GFN1-xTB (tight binding) gives gallium aluminum nitride (Ga3AlN4) in P-43m (biaxially strained by +2% in the (001) plane) a strain-induced change in total energy of 4.584 meV per atom and an average in-plane normal stress (+ tensile, − compressive) of 2.811 GPa.

PET-OMAD-S (machine-learned potential) gives copper cobalt aluminum oxide (CuCo2AlO4) in C2/m (biaxially strained by -1.5% in the (001) plane) a strain-induced change in total energy of 5.003 meV per atom and an average in-plane normal stress (+ tensile, − compressive) of -5.592 GPa.